When NiZn4 (space group No. 139) is calculated with PBEsol, the V/N is 15.8 Å^3/atom.
As measured, InS (β, orthorhombic, Pnnm) has a band gap of 2.07 eV (indirect). When InS (space group No. 12) is calculated with GW (G0W0@PBE), the computed band gap Eg is 1.32 eV.